Calculated properties

| formula | space group | functional | volume [Å³/atom] |
|---|---|---|---|
| TaPd2Cu2 | C2/m | r²SCAN | 14.0 |
| SrPd2GeSi | P4/nmm | r²SCAN | 19.1 |
| YRuF6 | C2/m | r²SCAN | 16.7 |
| Sr3Fe2TcO9 | C2/m | r²SCAN+U | 12.1 |